{"formula": "La2BeO4", "sg": "I4/mmm", "xc": "DFT-r2SCAN", "average volume per atom [Å3/atom]": 12}
{"formula": "Ag3Al2Si2O9", "sg": "I41/amd", "xc": "DFT-r2SCAN", "formation enthalpy [eV atom⁻¹]": -2.0}
{"formula": "ordered Mg0.25Cd0.25Zn0.5S", "sg": "I-4", "case": "Li atom occupying a Zn lattice site", "xc": "the study of a defect (r2SCAN, against HSE06's band edges, with one trapped carrier's self-interaction removed)", "defect formation energy E_f (E_F at midgap, most favorable chemical potentials) [eV]": 0.13}
{"formula": "Bi3Sb2Te2", "sg": "C2/m", "xc": "r2SCAN+rVV10", "net spin moment [μB per atom]": 0.0}